DFT results

When CoAl3 [#136] is calculated with DFT-r2SCAN, the absorption of a small sphere in water (400 to 700 nm) is 10 μm²/μm³ and the absorption of a small sphere in water (700 to 1350 nm) is 4.7 μm²/μm³.
We ran DFT-r2SCAN on Y2Ir3Pd2B4 [#69] and found that its absorption of a small sphere in water (400 to 700 nm) is 17 μm²/μm³ and its absorption of a small sphere in water (700 to 1350 nm) is 6.8 μm²/μm³.
We ran DFT-r2SCAN on Sc8As3Se4S [#166] and found that its absorption of a small sphere in water (400 to 700 nm) is 14 μm²/μm³ and its absorption of a small sphere in water (700 to 1350 nm) is 20 μm²/μm³.
We ran DFT-r2SCAN on MnN (manganese mononitride) [#216] and found that its absorption of a small sphere in water (400 to 700 nm) is 22 μm²/μm³ and its absorption of a small sphere in water (700 to 1350 nm) is 6.9 μm²/μm³.